ordered Mg<sub>0.125</sub>Cd<sub>0.875</sub>Te (space group No. 216) / HSE06 + SOC / Seebeck coefficient S of the undoped material at 900 K: -533 uV/K
BiAsSe<sub>3</sub> (space group No. 11) / r2SCAN + SOC (remark: The undoped crystal's own electrons and holes change the coefficient by 10 μV/K or more up to 10¹⁸ per cm³ at 300 K, up to 10¹⁹ at 600 K and up to 10²⁰ at 900 K, and the second set's often at heavier doping and lower temperature too. Those values hang on the gap, and on giving electrons and holes the same relaxation time. r2SCAN usually makes a gap too narrow. HSE06 gives these bands a gap of 0.30 eV) / σ<sub>3</sub>/τ (undoped, 300 K): 0.030 ×10¹⁸ per Ω m s / σ<sub>3</sub>/τ (undoped, 600 K): 0.54 ×10¹⁸ per Ω m s / σ<sub>3</sub>/τ (undoped, 900 K): 1.9 ×10¹⁸ per Ω m s
ordered Sn<sub>0.8</sub>Ge<sub>0.2</sub>Te (space group No. 79), mobile electrons / r2SCAN + SOC (remark: The undoped crystal's own electrons and holes change the coefficient by 10 μV/K or more up to 10¹⁹ per cm³ at 600 K and up to 10²⁰ at 900 K, and the second set's often at heavier doping and lower temperature too. Those values, of which some even have their sign reversed, hang on the gap, and on giving electrons and holes the same relaxation time. r2SCAN usually makes a gap too narrow. HSE06 gives these bands a gap of 0.35 eV) / maximum power factor divided by relaxation time at 300 K: 34 ×10¹⁰ W/(m K² s) / maximum power factor divided by relaxation time at 600 K: 110 ×10¹⁰ W/(m K² s) / maximum power factor divided by relaxation time at 900 K: 190 ×10¹⁰ W/(m K² s)
Fe<sub>4</sub>Pt (space group No. 87) / GGA-PBEsol / plasma frequency of the majority-spin carriers: 4.7 eV / N(E<sub>F</sub>) for majority spin: 0.18 per eV per atom / λ<sub>ep</sub> for majority-spin carriers: 0.09 / transport EPC parameter in the majority spin channel: 0.09 / ħω_p (minority spin): 2.8 eV / minority-spin density of states at the Fermi level: 0.43 per eV per atom